MACE-MPA-0 (machine-learned potential) predicts that SnSiO4 in Cmmm, orthorhombic (+1.5% biaxial strain in the (010) plane) has a cell volume per atom of 10.5 Å3/atom.
LAK gives cubic lead(II) fluoride (-3% biaxial strain in the (111) plane) a strain energy per atom of 11.54 meV/atom and an avg. in-plane stress (+ = tension) of -3.233 GPa.